First-principles data

Crystal & Space group & Case & Theory & Remark & Result \\
\hline
YNi3Al2 & Cmmm & - & BLYP & doubtful: it includes the strain energy of another functional's geometry & ΔEf -0.62 eV atom⁻¹ \\
La3Rh4Ge4 & Immm & +3% biaxial strain in the (001) plane, other dimensions held & PET-OMAD-S (machine-learned potential) & - & strain energy per atom 24.61 meV per atom; direction-averaged in-plane stress σip (positive for tension) 6.210 GPa \\